DFT results

When potassium chromium disulfide(11-20) (space group P-3m1, trigonal) (7.2 Å film) is calculated with DFT-PBEsol, the surface energy is 0.6 J/m².

When the neutral Pd vacancy in Al3 Co2 Pd1 (space group P4/mmm, tetragonal) (24-atom cell) is calculated with DFT-PBEsol, the density of states within about 0.4 eV of the Fermi level is 0.446 states/eV per atom.

We ran SCAN+rVV10 on an ultrathin sheet of Ge1 S1 Sn1 Te1 (space group Pm, monoclinic) (1 layer) and found that its computed band gap is 0.4 eV.

We ran DFT-r2SCAN on a neutral Ta-on-Ir antisite defect in Ir1 Ta7 (space group Pm-3, cubic) (32-atom cell) and found that its mean outward shift of the defect site's first shell of neighbours is 0.041 Å and its largest shift of a host atom is 0.041 Å.

When Al1 Ga2 O6 Sc1 (space group R3, rhombohedral) is calculated with DFT (LDA) (remark: doubtful: it includes the strain energy of another functional's geometry), the energy of mixing from GaAlO3 and GaScO3 in the R3c structure is 14.64 meV/atom.

We ran EAM (force field) on Ag2Cu3 (space group P4/nmm) (remark: doubtful: it relaxed to a cell whose proportions differ from the given one's by over 8%) and found that its bulk modulus is 124 GPa.

We ran DFT-PBEsol on a neutral Ru-on-Se antisite defect in cubic ruthenium diselenide (24-atom cell, Se-rich) and found that its defect formation energy is 5.2 eV.

We ran WC on Al6 Fe1 Ga2 (space group P-62m, hexagonal) (remark: doubtful: it includes the strain energy of another functional's geometry) and found that its energy of formation is -0.1 eV per atom.

We ran DFT-PBEsol on the (010) surface of NaLiZnSe2 (space group C2/m) (4.0 Å film) and found that its ionization potential is 5.2 eV.

We ran DFT-HSE06 on Cu2 Mg1 Pd1 Sc4(11-20) (space group R-3m, rhombohedral) (7.0 Å film) and found that its density of states within about 0.2 eV of the Fermi level is 0.792 states/eV per atom.

We ran HSEsol on the (010) surface of LiSbS (space group P21/m) (10.9 Å film) (remark: doubtful: it includes the strain energy of another functional's geometry) and found that its surface energy is 0.5 J/m².

We ran BEEF-vdW on Ru1 Ti2(010) (space group Cmcm, orthorhombic) (13.2 Å film) (remark: doubtful: it includes the strain energy of another functional's geometry) and found that its surface energy is 2.4 J/m².

When Cd on the Ti site in a sheet of Se6 Ta1 Ti1 Zr1 (1 in 4) is calculated with DFT-r2SCAN, the substitution energy is 2.8 eV.

When the neutral Al vacancy (site 3 of 3) in Al3 As4 Ga5 Sb4 (space group Cm, monoclinic) (32-atom cell, from the pure elements) is calculated with DFT (LDA) (remark: doubtful: it includes the strain energy of another functional's geometry), the defect formation energy is 3.1 eV.

When Sr on the Gd site in anti-Th3P4-type Gd₄Sb₃ (1 in 16) is calculated with DFT (LDA), the density of states within about 0.4 eV of the Fermi level is 3.029 states/eV per atom, the spin polarisation near the Fermi level is -73.23 %, the net spin moment of the cell is 108.3 μB and the largest spin moment on one atom is 7.018 μB.

We ran DFT (LDA) on the (100) surface of CoGaGe (space group P4/nmm) (7.8 Å film) and found that its work function is 4.9 eV.

When a neutral Te-on-Ge antisite defect in Ge2 Sc7 Te2 (space group Imm2, orthorhombic) (33-atom cell) is calculated with r2SCAN+SOC, the density of states within about 0.4 eV of the Fermi level is 0.885 states/eV per atom.

We ran DFT-HSE06 on Ga2 Mg4 Sr1(100) (space group Cmmm, orthorhombic) (4.5 Å film) (remark: doubtful: it includes the strain energy of another functional's geometry) and found that its surface energy is 0.8 J/m².

When VNbO4 (space group I41/a) is calculated with DFT-r2SCAN, the volume is 10 Å³ per atom.

When As substituting for Ge in BaAu3Ge (space group C2/m) (1 in 6) is calculated with WC (remark: doubtful: it includes the strain energy of another functional's geometry), the substitution energy is 0.1 eV.

We ran PET-OMat-S (machine-learned potential) on S1 Sb2 W1(110) (space group C2/m, monoclinic) (6.3 Å film) and found that its surface energy is 0.7 J/m².

We ran DFT-r2SCAN on the (100) surface of HfPd2Cu (space group I4/mmm) (7.9 Å film) and found that its surface energy is 2.1 J/m².

We ran DFT-PBEsol on As2 Bi1 La6 P2 Sb1 (space group C2/m, monoclinic) and found that its density of states within about 0.4 eV of the Fermi level is 0.185 states/eV per atom and its energy of mixing from La6As2SbBi3 and La6As2SbP3 in the C2/m structure is 37.07 meV/atom.

We ran DFT-PBEsol on a neutral Zn-on-Pt antisite defect (site 3 of 3) in Au1 Pt5 Zn2 (space group Pbam, orthorhombic) (32-atom cell) and found that its density of states within about 0.4 eV of the Fermi level is 0.680 states/eV per atom.